Computed values

| compound | space group | method | remark | result |
|---|---|---|---|---|
| Ba2LaTaO6 | R-3 | rSCAN | - | hole effective mass (harmonic mean over directions) 1.833 m0 |
| Sc2Sr2O5 | P4/mmm | MS2 | doubtful: it includes the strain energy of another functional's geometry | formation energy -3.29 eV atom⁻¹ |